First-principles data

amorphous TiO2 with 4.1 OH/nm², bis(ethylcyclopentadienyl)ruthenium adsorbed on a full inhibitor layer of aniline (bound by aniline + OH* → C6H6N* + H2O; 2.7 per nm²), cell footprint 1.46 nm² | transition-state theory on r²SCAN+rVV10 (remark: not checked against measurements; one patch of a glass that a learned potential made; with estimated vibrations) | Arrhenius desorption activation energy of the intact molecule at 250 °C: 0.99 eV | log10 of the pre-exponential factor for molecular desorption in s⁻¹ at 250 °C: 18.2 | log10 k_des (k_des in s⁻¹) for desorption of the intact molecule at 150 °C: 6.5 | log10 k_des (k_des in s⁻¹) for desorption of the intact molecule at 250 °C: 8.7 | log10 k_des (k_des in s⁻¹) for desorption of the intact molecule at 350 °C: 10.3
alpha-quartz SiO2 [P3221], Ge on Si's site next to N on O's site, charge 0, spin 1/2, about C1 symmetry, nucleus: O with 2 Si at 1.61 Å, 2.67 Å from the atom with the most spin | DD-PBE0 on HSE06 geometries | Fermi contact hyperfine coupling a_iso of ¹⁷O: -4.95 MHz | ¹⁷O axial hyperfine parameter b with A∥ = a + 2b: -5.82 MHz | ¹⁷O quadrupolar coupling constant C_Q: -5.39 MHz | atomic spin population (Voronoi partitioning): 0.029 electrons
SiF2O(SiH2O) ring + OH⁻ reaction (aqueous, Si-O cleavage at SiF2-O, strained SiO2 cluster model), associative attack at 1 molar etchant, with 3 more water molecules included explicitly | ωB97M-V/C-PCM//B3LYP-D4 (remark: this method missed its lab check; the change with temperature is unreliable; rough, as its top isn't a saddle) | per-bond log10 TST rate (rate in s⁻¹) for 1 M etchant at T = 80 °C: 5.5
an O vacancy near the interface of Al2O3 on cation-terminated In0.5Ga0.5As(001), 0.8 Å into the amorphous Al2O3 from interface 2, the lower cation-terminated (001) face of In0.5Ga0.5As against Al2O3, at a site bonded to 1 Al + 1 Ga + 1 In | HSE06 hybrid DFT (remark: one site in one model; one charge is only metastable; includes a wider rearrangement of the stack; this method missed its lab check; includes rebonding) | trap energy E_T − E_v in In0.5Ga0.5As band-edge reference, vertical transition +1 → 0: 0.50 eV | reorganisation energy released in charge state 0 after vertical charge transition from +1: 0.75 eV | ΔQ between the relaxed geometries of charge states +1 and 0: 4.7 amu^½ Å
a Si dangling bond (backed by three Si) near the interface of Al2O3 on Si(001), 0.9 Å into the Si from interface 1, the upper (001) face of Si against Al2O3, total charge 0, reaction: Si• + HF → Si-F + H | HISS (remark: one path at one site in one model; the released atom ends up bonded, not free; more than one step, with one saddle converged; not checked against measurements) | backward barrier: 0.59 eV
amorphous HfO2 with 6.7 OH/nm², reaction O-H* + Hf(OtBu)4 → O-Hf(OtBu)3* + tBuOH (Hf(OtBu)4 = tetrakis(tert-butoxo)hafnium) at a full inhibitor layer of butylphosphonic acid (bound by BuPO3H2 + OH* → PC4H10O3* + H2O; 3.3 per nm²), less one molecule per cell,, cell footprint 1.19 nm² | rev-vdW-DF2//r²SCAN+rVV10 (remark: not checked against measurements; a surface atom is drawn up, over an unknown barrier; one patch of a glass that a learned potential made; the separated products may be too high) | reaction energy from the separated reactants to the separated products: 0.41 eV
gas-phase reaction MoOF4 + Si(NH2)4 → Mo(OSi(NH2)3)(NH2)F4, second reactant: a molecular model of an amino group; surface modeled: silicon nitride | transition-state theory with Eckart tunneling on PW6B95-D3(BJ)//ωB97X-D3(BJ) (ωB97X-V for some structures) (remark: not checked against measurements; part of the path wasn't followed, so the barrier may be higher) | log10(k_∞/cm³ molecule⁻¹ s⁻¹) at 100 °C: -23.4 | log10(k_∞/cm³ molecule⁻¹ s⁻¹) at 200 °C: -21.6 | log10(k_∞/cm³ molecule⁻¹ s⁻¹) at 300 °C: -20.5 | log10(k_∞/cm³ molecule⁻¹ s⁻¹) at 400 °C: -19.6
amorphous InGaZnO4 with 6.9 OH per nm², Hf atom (in C6H18HfN3; bonded to 3 N, and to 2 O of the surface) of the adsorbed product of the step O-H* + Hf(NMe2)4 → O-Hf(NMe2)3* + HNMe2, coverage 0.86 per nm² | HSE06 ΔSCF on r²SCAN+rVV10 geometries (remark: not checked against measurements; one small patch, and a learned potential made the glass; the surface is metastable, as it has a lower form; the product may have lower forms; less sure for a transition metal in a compound) | Hf 4f7/2 binding energy shift relative to Hf bonded to 4 N in gas-phase Hf(NMe2)4: 0.10 eV